DFT results

HSE06 hybrid DFT gives NaBa4B3N6 in Im-3m a theoretical band gap E$_{g}$ of 3.2 eV.
r2SCAN+rVV10 predicts that Cs$_{2}$ThPo$_{3}$ in C2/m has a theoretical band gap E$_{g}$ of 2.1 eV.
HSE06 hybrid DFT gives Tl$_{2}$PbVCl$_{6}$ in P-1 a theoretical band gap E$_{g}$ of 3.1 eV.
HSE06 hybrid DFT gives CoInSn in Fddd a theoretical band gap E$_{g}$ of 0.0 eV.
HSE06 hybrid DFT predicts that Ge$_{3}$SiTe$_{4}$ in Pmn2$_{1}$ has a theoretical band gap E$_{g}$ of 0.5 eV.
r2SCAN meta-GGA predicts that Gd$_{5}$Lu$_{3}$O$_{12}$ in I2$_{1}$2$_{1}$2$_{1}$ has a theoretical band gap E$_{g}$ of 3.8 eV.
HSE06 hybrid DFT predicts that Cm$_{4}$TiO$_{4}$Se$_{4}$ in C2/m has a theoretical band gap E$_{g}$ of 1.2 eV.
HSE06 hybrid DFT predicts that CaY$_{2}$HfAs$_{4}$ in P2/m has a theoretical band gap E$_{g}$ of 0.0 eV.